Computed values

Compound & Case & Method & Remark & Stable charge state q at EF = EV (amorphous La2O3) [e] & Stable defect charge for the Fermi level at the bottom of the conduction band of amorphous La2O3 [e] \\
\hline
vacant O site near the boundary between non-crystalline La2O3 and non-crystalline SiO2 & 0.5 Å into the a-La2O3 from interface 1 & DFT-HSE06 & one site in one model; shallow levels aren't counted; a nearby site is lower; a lower state of another sort isn't counted; a lower structure may be missing & 2 & 0.00 \\